DFT results

formula  space group  method  heat of formation [eV/atom]
CsRbNiF<sub>5</sub>  #44  r2SCAN  -2.52